Relaxed structures from a DFT study of interstitial H next to interstitial O in HfO2 (P21/c)

They can include metastable forms and reference structures, such as a clean host or a free molecule. Learned potentials proposed many of the starting structures, and made any amorphous part.

A periodic cell (HHf48O97, charge -3), relaxed in HSE06:
146
Lattice="-4.2489 10.3633 -5.2169 4.2489 10.3633 5.2169 11.0918 -5.1816 -5.2374" pbc="T T T"
Hf 7.77 5.432 -9.006
O 6.182 6.516 -7.975
O 6.872 3.953 -7.826
O 6.656 9.028 -7.752
O 8.53 6.102 -7.101
O 8.482 11.241 -7.074
O 8.468 0.89 -7.049
O 3.36 6.015 -7.041
Hf 5.063 4.78 -6.757
Hf 5.082 10.142 -6.798
Hf 7.183 2.421 -6.355
Hf 2.211 7.523 -6.322
Hf 7.276 7.507 -6.347
O 8.999 3.488 -6.054
O 8.999 -1.719 -6.038
O -1.116 8.469 -6.04
O 3.906 8.645 -6.048
O 8.989 8.652 -6.037
O 3.631 3.571 -5.804
O 10.86 -3.912 -5.371
O 10.852 1.273 -5.361
O 5.718 6.398 -5.356
O 10.842 6.425 -5.355
O 5.745 11.623 -5.384
O 10.864 11.609 -5.371
O 5.773 1.221 -5.344
O 0.649 6.414 -5.334
O 0.624 11.623 -5.316
O 6.205 9.083 -5.162
O 6.183 3.892 -5.112
O 1.117 9.105 -5.09
O 8.047 1.718 -4.455
O 8.033 6.841 -4.466
O 8.09 12.057 -4.534
O 2.915 6.943 -4.412
O 2.944 12.066 -4.433
O -2.17 12.185 -4.42
Hf 9.797 -2.39 -4.174
Hf 9.731 2.809 -4.183
Hf 4.655 7.98 -4.16
Hf 9.724 7.974 -4.151
Hf 4.651 13.172 -4.163
Hf -0.455 7.959 -4.128
Hf -0.454 13.188 -4.118
Hf 9.777 13.17 -4.083
Hf 4.29 2.662 -4.042
Hf 6.876 10.588 -3.796
Hf 6.86 0.233 -3.73
Hf 11.987 0.219 -3.743
Hf 6.805 5.345 -3.729
Hf 1.773 5.378 -3.695
Hf 11.979 5.395 -3.71
Hf 1.765 10.577 -3.686
Hf 11.996 10.561 -3.717
Hf 6.872 15.769 -3.714
O -1.558 9.548 -3.49
O 8.593 14.702 -3.47
O 8.594 -0.868 -3.448
O 8.556 4.299 -3.424
O 3.586 4.51 -3.42
O 8.537 9.437 -3.428
O 3.486 9.486 -3.412
O 3.473 14.656 -3.416
O 2.497 2.265 -3.099
O 10.422 1.336 -2.769
O 10.465 11.611 -2.805
O 5.291 11.666 -2.773
O 5.265 1.274 -2.7
O 0.199 6.522 -2.723
O 10.398 6.509 -2.745
O 5.322 6.554 -2.725
O 0.22 11.71 -2.716
O 5.294 16.859 -2.735
O 5.809 -1.366 -2.49
O 5.776 3.832 -2.458
O 0.616 3.907 -2.494
O 10.877 3.857 -2.529
O 0.689 9.033 -2.486
O 10.843 9.022 -2.488
O 5.804 9.051 -2.517
O 0.665 14.215 -2.474
O 5.776 14.186 -2.535
O 7.715 11.402 -2.122
H 9.47 13.245 -1.862
O 7.62 0.89 -1.841
O 12.706 6.05 -1.82
O 2.495 6.063 -1.788
O 7.606 6.063 -1.823
O 2.519 11.238 -1.806
O 2.492 16.374 -1.798
Hf 9.311 4.969 -1.553
Hf 4.211 -0.277 -1.454
O 2.346 0.517 -1.485
Hf -0.925 4.974 -1.515
Hf 4.247 5.007 -1.519
Hf -0.908 10.143 -1.541
Hf 4.236 10.142 -1.522
Hf 9.27 10.197 -1.527
Hf -0.907 15.327 -1.516
Hf 4.225 15.304 -1.519
Hf 1.46 2.368 -1.217
Hf 6.433 12.653 -1.154
Hf 6.418 2.369 -1.103
Hf 11.583 2.395 -1.134
Hf 1.327 7.562 -1.083
Hf 6.447 7.583 -1.094
Hf 11.534 7.565 -1.101
Hf 1.322 12.731 -1.072
Hf 1.323 17.917 -1.095
O 3.102 3.507 -0.789
O 8.146 3.463 -0.814
O 13.275 3.481 -0.811
O 3.046 8.657 -0.805
O 8.139 8.676 -0.791
O 3.025 13.822 -0.799
O 9.973 6.435 -0.13
O 4.888 6.468 -0.114
O 4.887 11.663 -0.125
O 0.238 3.943 0.093
O 5.385 3.936 0.139
O 10.465 3.925 0.085
O 0.234 9.108 0.109
O 5.354 9.141 0.1
O 10.452 9.09 0.124
O 0.212 14.262 0.126
O 5.307 14.291 0.112
O 0.25 19.453 0.081
O 7.476 11.463 0.241
O 2.078 6.912 0.798
O 7.192 6.898 0.796
O 12.286 6.914 0.788
O 2.066 12.072 0.799
O 2.065 17.26 0.815
Hf 3.811 8.019 1.086
Hf 8.905 7.997 1.102
Hf 3.81 13.162 1.102
Hf 6.016 5.402 1.528
Hf 6.121 10.682 1.585
O 2.628 4.341 1.803
O 2.586 9.479 1.809
O 2.585 14.637 1.82
O 7.724 9.436 1.899
O 4.447 6.51 2.484
O 4.371 11.666 2.488
O 4.906 8.999 2.697
Hf 3.381 10.158 3.69

A periodic cell (HHf48O97, charge -2, net moment 1 μB), relaxed in HSE06:
146
Lattice="-4.2489 10.3633 -5.2169 4.2489 10.3633 5.2169 11.0918 -5.1816 -5.2374" pbc="T T T"
Hf 7.852 5.427 -8.901
O 8.435 7.452 -8.32
O 6.102 6.483 -7.948
O 6.635 3.807 -7.744
O 6.593 9.074 -7.722
O 8.482 0.834 -7.036
O 3.348 6.059 -7.026
O 8.476 11.247 -7.035
Hf 5.109 4.983 -6.771
O 8.353 5.74 -6.778
Hf 5.072 10.146 -6.746
Hf 7.38 7.528 -6.395
Hf 7.316 2.359 -6.325
Hf 2.163 7.573 -6.301
O 3.911 3.475 -6.056
O 9.027 -1.724 -6.015
O 9.084 3.319 -6.02
O -1.221 8.64 -6.007
O 3.884 8.65 -6.022
O 9.047 8.665 -6.024
O 5.741 1.247 -5.357
O 0.717 11.615 -5.355
O 10.853 11.623 -5.36
O 10.905 -3.876 -5.311
O 10.866 1.244 -5.344
O 0.619 6.423 -5.334
O 5.737 6.44 -5.343
O 10.844 6.439 -5.325
O 5.748 11.627 -5.347
O 6.227 3.915 -5.131
O 1.077 9.097 -5.068
O 6.218 9.106 -5.134
O -1.799 11.357 -4.953
O 8.026 1.71 -4.403
O 2.925 6.903 -4.413
O 8.041 6.949 -4.413
O 2.969 12.077 -4.425
O 8.057 12.09 -4.433
Hf 4.653 2.808 -4.166
Hf 4.665 7.982 -4.162
Hf -0.655 13.032 -4.192
Hf 4.651 13.174 -4.151
Hf 9.762 -2.381 -4.125
Hf 9.749 2.788 -4.13
Hf -0.459 7.973 -4.11
Hf 9.768 7.993 -4.141
Hf 9.784 13.187 -4.148
Hf 6.842 0.211 -3.678
Hf 11.995 0.272 -3.714
Hf 1.762 5.381 -3.7
Hf 6.881 5.413 -3.74
Hf 11.995 5.4 -3.695
Hf 1.745 10.596 -3.703
Hf 6.88 10.574 -3.732
Hf 11.991 10.569 -3.714
H -2.96 13.311 -3.696
Hf 6.869 15.766 -3.693
O 8.548 -0.889 -3.41
O 3.479 4.302 -3.435
O 8.607 4.331 -3.449
O 3.476 9.493 -3.428
O 8.601 9.501 -3.428
O 3.463 14.668 -3.42
O 8.573 14.67 -3.432
O -1.661 9.363 -3.287
O 5.319 11.699 -2.752
O 5.301 1.357 -2.744
O 10.413 1.352 -2.724
O 0.191 6.49 -2.72
O 5.308 6.515 -2.736
O 10.429 6.521 -2.722
O 0.15 11.615 -2.689
O 10.428 11.677 -2.748
O 5.292 16.891 -2.726
O 5.728 -1.305 -2.462
O 0.672 3.83 -2.516
O 5.805 3.865 -2.529
O 10.904 3.86 -2.498
O 0.699 8.998 -2.479
O 5.792 9.026 -2.525
O 10.896 9.022 -2.493
O 0.667 14.205 -2.472
O 5.771 14.225 -2.517
O 2.595 1.022 -2.121
O 7.624 11.235 -1.856
O 7.614 0.884 -1.817
O 2.499 6.032 -1.797
O 7.622 6.056 -1.838
O 12.741 6.064 -1.807
O 2.511 11.256 -1.827
O 2.494 16.414 -1.82
Hf 4.214 10.144 -1.563
Hf -0.886 15.336 -1.552
Hf 4.112 -0.155 -1.486
Hf -0.877 4.939 -1.514
Hf 4.24 4.948 -1.522
Hf 9.337 4.975 -1.538
Hf -0.895 10.095 -1.459
Hf 9.329 10.145 -1.537
Hf 4.198 15.326 -1.533
Hf 1.405 2.328 -1.111
Hf 6.433 2.394 -1.095
Hf 11.562 2.392 -1.091
Hf 6.435 7.542 -1.102
Hf 1.334 7.551 -1.092
Hf 11.551 7.558 -1.082
Hf 1.298 12.734 -1.101
Hf 6.455 12.744 -1.134
Hf 1.324 17.921 -1.091
O 3.084 3.421 -0.878
O 8.172 3.473 -0.82
O 13.283 3.477 -0.821
O 8.142 8.646 -0.813
O 3.042 8.654 -0.813
O 3.03 13.826 -0.803
O 4.871 11.623 -0.154
O 4.857 6.437 -0.122
O 9.982 6.435 -0.121
O 5.358 3.914 0.087
O 10.476 3.932 0.102
O 0.243 9.108 0.139
O 5.346 9.09 0.069
O 10.446 9.095 0.122
O 0.253 14.284 0.131
O 5.354 14.277 0.097
O 0.247 19.491 0.117
O 0.265 3.932 0.152
O 7.221 12.049 0.67
O 7.171 6.866 0.775
O 12.29 6.901 0.794
O 2.048 6.978 0.818
O 2.069 12.072 0.791
O 2.077 17.231 0.788
Hf 3.793 8.005 1.085
Hf 8.867 7.989 1.094
Hf 3.784 13.161 1.076
Hf 6.003 10.595 1.438
Hf 5.963 5.351 1.506
O 2.686 4.477 1.72
O 2.621 9.502 1.822
O 7.681 9.452 1.801
O 2.607 14.646 1.82
O 4.45 6.543 2.489
O 4.411 11.658 2.465
O 4.936 9.045 2.714
Hf 3.388 10.173 3.713

A periodic cell (HHf48O97, charge -1), relaxed in HSE06:
146
Lattice="-4.2489 10.3633 -5.2169 4.2489 10.3633 5.2169 11.0918 -5.1816 -5.2374" pbc="T T T"
Hf 7.83 5.464 -8.882
H 8.094 8.174 -8.816
O 8.46 7.497 -8.245
O 6.109 6.492 -7.954
O 6.638 3.816 -7.739
O 6.592 9.081 -7.719
O 8.481 0.835 -7.037
O 3.357 6.057 -7.035
O 8.482 11.25 -7.045
Hf 5.111 4.982 -6.765
O 8.341 5.739 -6.764
Hf 5.072 10.146 -6.743
Hf 7.38 7.545 -6.367
Hf 7.313 2.363 -6.328
Hf 2.179 7.56 -6.307
O 9.037 -1.72 -6.02
O 9.095 3.315 -6.043
O 3.905 3.486 -6.038
O 3.89 8.648 -6.023
O -1.225 8.681 -6.005
O 9.041 8.695 -5.996
O 5.741 1.25 -5.356
O 10.858 11.633 -5.359
O 10.886 -3.885 -5.344
O 10.869 1.225 -5.342
O 0.615 6.436 -5.337
O 5.74 6.441 -5.34
O 10.846 6.441 -5.338
O 0.685 11.617 -5.348
O 5.743 11.627 -5.348
O 6.225 3.914 -5.119
O 1.091 9.1 -5.093
O 6.219 9.106 -5.129
O -1.89 11.596 -4.886
O 8.032 1.713 -4.412
O 2.934 6.889 -4.423
O 8.043 6.951 -4.4
O 2.955 12.076 -4.424
O 8.059 12.086 -4.438
Hf 4.651 2.808 -4.162
Hf 4.669 7.976 -4.158
Hf 9.753 -2.376 -4.127
Hf 9.753 2.789 -4.134
Hf -0.46 7.992 -4.119
Hf 9.772 8.002 -4.135
Hf -0.584 13.078 -4.141
Hf 4.649 13.173 -4.148
Hf 9.786 13.189 -4.143
Hf 6.854 0.213 -3.698
Hf 11.996 0.27 -3.717
Hf 1.757 5.391 -3.702
Hf 6.88 5.414 -3.733
Hf 11.992 5.399 -3.701
Hf 1.756 10.579 -3.707
Hf 6.881 10.577 -3.728
Hf 11.994 10.578 -3.717
Hf 6.873 15.76 -3.699
O 8.604 4.322 -3.451
O 8.553 -0.885 -3.417
O 3.45 4.271 -3.397
O 3.477 9.486 -3.43
O 8.6 9.504 -3.419
O 3.455 14.666 -3.417
O 8.575 14.666 -3.427
O -1.642 9.442 -3.33
O 5.314 11.697 -2.751
O 5.305 1.346 -2.747
O 10.417 1.354 -2.729
O 0.189 6.502 -2.724
O 5.299 6.505 -2.732
O 10.431 6.519 -2.727
O 0.159 11.655 -2.719
O 10.429 11.684 -2.747
O 5.296 16.883 -2.732
O 5.75 -1.319 -2.485
O 0.664 3.835 -2.512
O 5.781 3.857 -2.503
O 10.906 3.86 -2.502
O 0.691 9.011 -2.49
O 5.79 9.022 -2.523
O 10.903 9.026 -2.501
O 0.655 14.188 -2.482
O 5.77 14.222 -2.518
O 2.593 0.983 -2.076
O 7.609 0.881 -1.821
O 2.497 6.046 -1.805
O 7.62 6.048 -1.836
O 12.745 6.067 -1.819
O 2.501 11.242 -1.825
O 7.623 11.24 -1.849
O 2.494 16.424 -1.817
Hf 4.217 10.142 -1.561
Hf 4.179 -0.184 -1.531
Hf -0.883 4.948 -1.52
Hf 4.205 4.935 -1.509
Hf 9.336 4.971 -1.541
Hf -0.908 10.101 -1.462
Hf 9.329 10.145 -1.538
Hf 4.204 15.333 -1.537
Hf -0.882 15.35 -1.536
Hf 1.345 2.293 -1.17
Hf 6.438 2.382 -1.095
Hf 11.558 2.387 -1.092
Hf 6.432 7.536 -1.108
Hf 1.33 7.558 -1.094
Hf 11.554 7.558 -1.092
Hf 1.309 12.732 -1.094
Hf 6.453 12.745 -1.129
Hf 1.327 17.94 -1.087
O 2.989 3.459 -0.779
O 8.157 3.475 -0.815
O 13.279 3.475 -0.819
O 8.145 8.638 -0.821
O 3.042 8.65 -0.815
O 3.033 13.827 -0.81
O 4.874 11.62 -0.153
O 4.86 6.421 -0.123
O 9.986 6.433 -0.13
O 5.306 3.888 0.124
O 10.469 3.928 0.099
O 0.241 9.106 0.133
O 5.348 9.085 0.071
O 10.453 9.096 0.108
O 0.261 14.292 0.124
O 5.351 14.287 0.096
O 0.247 19.504 0.124
O 0.299 3.886 0.165
O 7.217 12.051 0.688
O 7.174 6.865 0.772
O 12.291 6.899 0.785
O 2.048 6.971 0.811
O 2.073 12.075 0.793
O 2.076 17.26 0.796
Hf 3.791 8.002 1.081
Hf 8.88 7.976 1.073
Hf 3.783 13.17 1.063
Hf 6.017 10.58 1.437
Hf 5.972 5.369 1.512
O 2.703 4.471 1.719
O 7.701 9.449 1.787
O 2.622 9.502 1.816
O 2.614 14.662 1.808
O 4.454 6.544 2.492
O 4.441 11.676 2.46
O 4.934 9.049 2.713
Hf 3.369 10.153 3.71

A periodic cell (HHf48O97, charge +1), relaxed in HSE06:
146
Lattice="-4.2489 10.3633 -5.2169 4.2489 10.3633 5.2169 11.0918 -5.1816 -5.2374" pbc="T T T"
Hf 7.672 5.327 -8.888
O 6.146 6.512 -7.927
O 6.656 3.857 -7.741
O 6.685 9.009 -7.742
O 8.461 0.858 -7.038
O 3.354 6.045 -7.03
O 8.436 5.997 -6.995
O 8.481 11.238 -7.04
Hf 5.096 10.137 -6.754
Hf 5.063 4.968 -6.745
Hf 7.302 2.373 -6.316
Hf 7.29 7.54 -6.282
Hf 2.189 7.552 -6.31
O 9.04 3.441 -6.071
O -1.111 8.512 -6.076
O 9.026 8.621 -6.051
O 9.033 -1.726 -6.036
O 3.902 3.463 -6.028
O 3.916 8.629 -6.037
O 5.743 1.252 -5.351
O 10.855 6.433 -5.351
O 10.854 11.615 -5.351
O 10.851 -3.912 -5.303
O 10.852 1.26 -5.35
O 0.634 6.426 -5.323
O 5.725 6.424 -5.32
O 5.74 11.614 -5.348
O 0.62 11.65 -5.337
O 6.215 3.914 -5.121
O 1.116 9.127 -5.115
O 6.219 9.096 -5.125
O 8.052 1.723 -4.437
O 2.934 6.894 -4.418
O 8.038 6.906 -4.406
O 2.926 12.093 -4.423
O 8.043 12.082 -4.443
Hf 9.767 2.812 -4.159
Hf 9.747 13.157 -4.164
Hf 9.741 -2.388 -4.137
Hf 4.652 2.789 -4.15
Hf -0.464 7.983 -4.145
Hf 4.649 7.978 -4.142
Hf 9.766 7.982 -4.15
O -2.339 12.362 -4.107
Hf -0.321 13.224 -4.116
Hf 4.653 13.168 -4.148
Hf 6.885 0.213 -3.715
Hf 11.987 0.253 -3.707
Hf 1.759 5.394 -3.699
Hf 6.866 5.384 -3.699
Hf 11.996 5.39 -3.708
Hf 1.761 10.579 -3.701
Hf 6.871 10.574 -3.716
Hf 11.976 10.581 -3.72
Hf 6.862 15.757 -3.708
H -2.648 13.116 -3.582
O -1.62 9.577 -3.484
O 8.604 -0.867 -3.422
O 3.456 4.272 -3.395
O 8.593 4.314 -3.437
O 3.472 9.492 -3.43
O 8.595 9.492 -3.437
O 3.49 14.683 -3.425
O 8.592 14.675 -3.426
O 5.35 1.321 -2.743
O 10.423 1.339 -2.741
O 0.188 6.516 -2.726
O 5.296 6.504 -2.723
O 10.43 6.515 -2.736
O 0.192 11.716 -2.725
O 5.301 11.694 -2.74
O 10.416 11.708 -2.741
O 5.301 16.882 -2.728
O 5.784 -1.334 -2.5
O 0.654 3.848 -2.493
O 5.779 3.84 -2.507
O 10.905 3.852 -2.521
O 0.657 9.032 -2.51
O 5.785 9.02 -2.52
O 10.9 9.03 -2.516
O 0.695 14.22 -2.508
O 5.789 14.211 -2.512
O 2.739 1.251 -2.131
O 7.635 0.859 -1.814
O 2.493 6.043 -1.807
O 7.614 6.045 -1.812
O 12.748 6.058 -1.822
O 2.494 11.226 -1.812
O 7.619 11.24 -1.848
O 2.49 16.381 -1.794
Hf 4.21 10.14 -1.552
Hf 4.239 -0.234 -1.518
Hf -0.917 4.987 -1.528
Hf 4.211 4.965 -1.53
Hf 9.339 4.971 -1.541
Hf 9.331 10.149 -1.545
Hf -0.899 10.159 -1.526
Hf -0.897 15.333 -1.515
Hf 4.226 15.326 -1.527
Hf 6.468 2.367 -1.117
Hf 11.55 2.386 -1.105
Hf 1.32 7.565 -1.097
Hf 6.441 7.552 -1.105
Hf 11.554 7.556 -1.103
Hf 1.336 12.736 -1.075
Hf 6.442 12.735 -1.115
Hf 1.344 17.921 -1.095
Hf 1.273 2.471 -1.045
O 2.258 0.573 -0.936
O 8.173 3.453 -0.827
O 13.277 3.465 -0.833
O 3.042 8.637 -0.817
O 8.146 8.662 -0.802
O 3.055 13.813 -0.805
O 3.031 3.475 -0.72
O 4.874 6.441 -0.119
O 9.981 6.442 -0.126
O 4.864 11.612 -0.13
O 0.243 3.938 0.114
O 5.392 3.947 0.1
O 10.471 3.926 0.094
O 0.244 9.11 0.107
O 5.348 9.101 0.075
O 10.468 9.105 0.102
O 0.242 14.285 0.106
O 5.358 14.275 0.112
O 0.235 19.458 0.109
O 7.207 12.034 0.725
O 2.067 6.917 0.802
O 7.182 6.923 0.798
O 12.284 6.906 0.795
O 2.076 12.083 0.805
O 2.049 17.298 0.827
Hf 3.788 7.982 1.077
Hf 8.897 8.003 1.084
Hf 3.786 13.173 1.084
Hf 5.974 10.565 1.429
Hf 6.035 5.424 1.522
O 2.626 4.323 1.816
O 2.636 9.504 1.803
O 7.692 9.496 1.84
O 2.613 14.687 1.793
O 4.447 6.522 2.495
O 4.497 11.688 2.513
O 4.949 9.036 2.703
Hf 3.38 10.155 3.695

A periodic cell (HHf48O97, charge +2, net moment 1 μB), relaxed in HSE06:
146
Lattice="-4.2489 10.3633 -5.2169 4.2489 10.3633 5.2169 11.0918 -5.1816 -5.2374" pbc="T T T"
Hf 7.738 5.402 -8.928
O 6.161 6.507 -7.943
O 6.658 3.85 -7.726
O 6.642 9.026 -7.716
O 8.455 0.901 -7.064
O 8.489 6.071 -7.062
O 3.381 6.014 -7.037
O 8.482 11.25 -7.042
Hf 5.094 4.944 -6.737
Hf 5.083 10.143 -6.736
Hf 7.291 2.39 -6.315
Hf 2.235 7.495 -6.31
Hf 7.303 7.555 -6.312
O -1.181 8.711 -6.086
O 9.023 -1.715 -6.035
O 3.888 3.448 -5.998
O 9.011 3.478 -6.03
O 3.917 8.62 -6.034
O 9.014 8.648 -6.023
O 10.862 11.635 -5.359
O 10.819 -3.912 -5.335
O 5.733 1.244 -5.346
O 10.845 1.264 -5.345
O 0.626 6.435 -5.341
O 5.742 6.422 -5.335
O 10.856 6.438 -5.348
O 0.627 11.609 -5.339
O 5.732 11.619 -5.336
O 6.196 3.902 -5.096
O 1.156 9.088 -5.101
O 6.214 9.099 -5.113
O -2.173 12.071 -4.464
O 8.059 1.712 -4.44
O 2.948 6.876 -4.431
O 8.05 6.882 -4.429
O 2.927 12.095 -4.414
O 8.053 12.077 -4.445
Hf 9.772 2.812 -4.153
Hf 9.763 7.98 -4.152
Hf 9.768 13.164 -4.157
Hf 9.726 -2.392 -4.112
Hf 4.629 2.793 -4.124
Hf -0.462 7.993 -4.136
Hf 4.66 7.976 -4.143
Hf -0.467 13.191 -4.1
Hf 4.651 13.164 -4.14
Hf 6.91 0.217 -3.733
Hf 11.973 0.226 -3.683
Hf 1.747 5.403 -3.693
Hf 6.872 5.388 -3.705
Hf 11.99 5.398 -3.72
Hf 1.765 10.593 -3.674
Hf 6.877 10.575 -3.715
Hf 11.967 10.6 -3.736
Hf 6.893 15.718 -3.708
O 8.59 -0.876 -3.412
O 3.456 4.304 -3.407
O 8.58 4.295 -3.415
O -1.634 9.495 -3.424
O 3.471 9.486 -3.425
O 8.586 9.478 -3.428
O 8.595 14.649 -3.411
O 3.477 14.683 -3.425
O 5.319 1.256 -2.752
O 10.409 1.336 -2.728
O 0.175 6.546 -2.727
O 5.309 6.502 -2.727
O 10.426 6.511 -2.736
O 0.191 11.714 -2.718
O 5.299 11.686 -2.727
O 10.406 11.702 -2.748
O 5.325 16.83 -2.741
O 5.79 -1.405 -2.525
O 5.759 3.815 -2.499
O 10.909 3.848 -2.524
O 0.608 3.914 -2.476
O 0.67 9.044 -2.506
O 5.784 9.016 -2.507
O 10.907 9.034 -2.526
O 0.672 14.232 -2.497
O 5.785 14.19 -2.509
O 2.883 2.125 -2.278
O 7.624 11.24 -1.852
O 7.596 0.847 -1.806
O 2.606 0.882 -1.788
O 7.614 6.044 -1.806
O 2.505 6.082 -1.83
O 12.739 6.057 -1.828
O 2.499 11.241 -1.81
O 2.514 16.431 -1.816
Hf 9.338 4.953 -1.554
Hf 4.198 10.134 -1.563
Hf 9.343 10.148 -1.566
Hf 4.428 -0.286 -1.453
Hf -0.947 5.017 -1.52
Hf 4.222 4.998 -1.533
Hf -0.9 10.153 -1.525
Hf -0.903 15.332 -1.508
Hf 4.22 15.324 -1.533
Hf 6.459 2.382 -1.09
Hf 11.546 2.376 -1.099
Hf 1.312 7.565 -1.097
Hf 6.457 7.558 -1.105
Hf 11.568 7.566 -1.122
Hf 1.317 12.749 -1.081
Hf 6.436 12.722 -1.118
Hf 1.338 17.933 -1.099
Hf 1.189 2.524 -0.995
O 8.161 3.454 -0.815
O 13.267 3.472 -0.823
O 3.035 8.636 -0.811
O 8.166 8.649 -0.804
O 3.035 13.838 -0.8
O 2.937 3.621 -0.672
O 4.89 6.447 -0.117
O 9.981 6.437 -0.136
O 4.829 11.622 -0.116
O 0.198 3.939 0.145
O 5.332 3.917 0.106
O 10.466 3.924 0.091
O 0.244 9.109 0.109
O 5.33 9.113 0.084
O 10.476 9.099 0.091
O 0.234 14.296 0.107
O 5.358 14.266 0.123
O 0.245 19.482 0.1
O 7.225 11.899 0.704
O 2.062 6.892 0.798
O 12.271 6.897 0.79
O 7.181 6.951 0.825
O 2.067 12.097 0.808
O 2.079 17.29 0.772
Hf 8.976 7.876 1.023
Hf 3.757 7.961 1.07
Hf 3.751 13.218 1.09
H 8.144 10.365 1.214
Hf 5.807 10.57 1.421
Hf 6.01 5.401 1.523
O 7.776 9.612 1.714
O 2.649 9.513 1.799
O 2.585 14.709 1.797
O 2.584 4.291 1.852
O 4.445 6.539 2.496
O 4.479 11.736 2.518
O 4.969 9.075 2.705
Hf 3.34 10.148 3.709

A periodic cell (HHf48O97, charge +1), relaxed in HSE06:
146
Lattice="-4.2489 10.3633 -5.2169 4.2489 10.3633 5.2169 11.0918 -5.1816 -5.2374" pbc="T T T"
Hf 7.748 5.417 -8.935
O 6.165 6.522 -7.942
O 6.665 3.856 -7.746
O 6.654 9.035 -7.734
O 8.468 0.876 -7.05
O 8.464 6.015 -7.022
O 3.376 6.051 -7.042
O 8.473 11.243 -7.032
Hf 5.1 4.975 -6.76
Hf 5.089 10.149 -6.753
Hf 7.308 2.385 -6.331
Hf 2.2 7.545 -6.318
Hf 7.314 7.558 -6.325
O 9.037 3.451 -6.065
O -1.082 8.504 -6.134
O 9.037 8.632 -6.057
O 9.03 -1.714 -6.046
O 3.904 3.478 -6.032
O 3.905 8.641 -6.038
O 5.74 1.247 -5.358
O 10.851 1.266 -5.355
O 10.854 6.437 -5.355
O 10.863 11.635 -5.358
O 10.819 -3.906 -5.324
O 0.644 6.424 -5.337
O 5.742 6.437 -5.34
O 0.598 11.641 -5.336
O 5.74 11.626 -5.347
O 6.217 3.924 -5.122
O 1.121 9.137 -5.12
O 6.219 9.106 -5.131
O 8.05 1.729 -4.438
O 2.942 6.891 -4.431
O 8.047 6.91 -4.427
O 2.925 12.098 -4.426
O 8.055 12.096 -4.445
O -2.253 12.232 -4.28
Hf 4.659 2.812 -4.164
Hf 9.774 2.813 -4.163
Hf -0.453 7.974 -4.154
Hf 4.657 7.983 -4.152
Hf 9.773 7.983 -4.161
Hf 4.655 13.172 -4.154
Hf 9.78 13.175 -4.168
Hf 9.758 -2.38 -4.136
Hf -0.469 13.214 -4.099
Hf 6.899 0.222 -3.717
Hf 11.985 0.232 -3.703
Hf 1.764 5.391 -3.698
Hf 6.874 5.405 -3.708
Hf 11.995 5.398 -3.719
Hf 1.76 10.595 -3.688
Hf 6.883 10.584 -3.729
Hf 11.978 10.597 -3.73
Hf 6.895 15.741 -3.709
O -1.6 9.54 -3.484
O 8.59 -0.87 -3.421
O 3.454 4.26 -3.397
O 8.592 4.318 -3.435
O 3.475 9.496 -3.43
O 8.6 9.491 -3.448
O 3.493 14.694 -3.441
O 8.605 14.675 -3.432
O 5.326 1.31 -2.754
O 10.42 11.708 -2.753
O 10.414 1.345 -2.741
O 0.193 6.522 -2.734
O 5.307 6.514 -2.733
O 10.427 6.52 -2.737
O 0.195 11.712 -2.718
O 5.305 11.695 -2.737
O 5.321 16.854 -2.738
O 5.728 -1.352 -2.519
O 5.782 3.842 -2.515
O 0.652 3.861 -2.486
O 10.907 3.854 -2.529
O 0.677 9.031 -2.514
O 5.793 9.026 -2.521
O 10.911 9.035 -2.527
O 0.679 14.224 -2.502
O 5.794 14.206 -2.523
O 2.718 1.354 -2.208
O 7.636 11.246 -1.873
O 7.61 0.863 -1.813
O 12.734 6.048 -1.82
O 2.509 6.061 -1.821
O 7.617 6.059 -1.805
O 2.501 11.239 -1.81
O 2.487 16.371 -1.798
Hf 9.338 4.966 -1.558
Hf 4.21 10.142 -1.563
Hf 9.347 10.15 -1.572
Hf -0.906 4.992 -1.526
Hf 4.222 4.97 -1.526
Hf -0.889 10.154 -1.537
Hf -0.893 15.348 -1.518
Hf 4.226 15.324 -1.536
Hf 4.257 -0.202 -1.449
O 2.201 0.432 -1.21
Hf 6.449 2.387 -1.103
Hf 11.555 2.387 -1.108
Hf 1.326 7.565 -1.101
Hf 6.448 7.574 -1.101
Hf 11.576 7.567 -1.116
Hf 1.322 12.748 -1.087
Hf 6.456 12.733 -1.13
Hf 1.349 17.924 -1.113
Hf 1.293 2.454 -0.998
O 8.166 3.457 -0.832
O 13.28 3.471 -0.834
O 3.05 8.637 -0.825
O 8.165 8.664 -0.802
O 3.05 13.823 -0.814
O 3.014 3.53 -0.73
O 4.892 6.453 -0.122
O 9.977 6.451 -0.127
O 4.845 11.64 -0.118
O 0.227 3.946 0.114
O 5.364 3.936 0.1
O 10.469 3.938 0.083
O 0.247 9.115 0.1
O 5.346 9.139 0.076
O 10.477 9.106 0.095
O 0.244 14.299 0.106
O 5.362 14.273 0.107
O 0.261 19.48 0.086
O 7.244 11.966 0.665
O 2.058 6.924 0.802
O 12.28 6.915 0.788
O 7.176 6.972 0.84
O 2.06 12.107 0.809
O 2.063 17.302 0.798
Hf 8.969 7.907 1.039
Hf 3.78 7.979 1.067
Hf 3.759 13.215 1.082
H 8.126 10.406 1.216
Hf 6.015 5.402 1.517
Hf 5.825 10.641 1.453
O 7.752 9.651 1.711
O 2.633 4.379 1.818
O 2.638 9.519 1.789
O 2.611 14.715 1.788
O 4.45 6.528 2.491
O 4.425 11.719 2.51
O 4.936 9.029 2.662
Hf 3.366 10.153 3.7
